[hybrid DFT (HSE06)] GeNa2S3TeZn (Cm, monoclinic): average volume per atom = 24.4 Å³ per atom
[DFT (r2SCAN)] Ti2AgCu (P4mm): average volume per atom = 15.5 Å³ per atom
[DFT-PBEsol] Br6Li2NaSb (R-3, rhombohedral): average volume per atom = 28.2 Å³ per atom
[mBEEF] Zr2S (P63/mmc): average volume per atom = 20.3 Å³ per atom